Computed values

formula	space group	theory	max. polar LO freq. [cm-1]
Cu3PS4	I-42m	r2SCAN	489
Sr4BiO7	P21	r²SCAN and HSE06	640
trigonal thallium pyrovanadate	P-3m1, no. 164	r2SCAN	902
Al7Te10	R32	r²SCAN and r²SCAN+rVV10	378
YIn(PO4)2	I-4m2	r2SCAN	1186
LiAlSi4O10 petalite	-	r2SCAN	1280
orthorhombic MgPd3O6	Cmmm, no. 65	r2SCAN	731
monoclinic BaNb(PO4)2	C2/m, no. 12	r²SCAN and HSE06	1186
orthorhombic Ni2NbBO6	Pnma, no. 62	r²SCAN+U and HSE06	1115
CsTiBr3	C2/m	r²SCAN+U+rVV10 and HSE06	257
rhombohedral Sr2RuIrO6	R-3, no. 148	PBEsol+U	633
rhombohedral Ba2BiSbO6	-	r2SCAN	649
triclinic europium orthoborate	-	PBEsol+U	1441
orthorhombic Cu3VSe2S2	Cmm2, no. 35	r2SCAN	448
orthorhombic Ba2SrO3	Fddd, no. 70	r2SCAN	437
tetragonal Hg2GeSe4	I-4, no. 82	r²SCAN and r²SCAN+rVV10	290